## Ti5NbNi6 in Immm
BEEF-vdW results
DOS near EF (about ±0.4 eV): 1.063 states/eV per atom

## high cristobalite (SiO2)
LDA results
formation energy: -3.13 eV/atom
observed: formation enthalpy = -906 kJ/mol (β cristobalite, 298 K)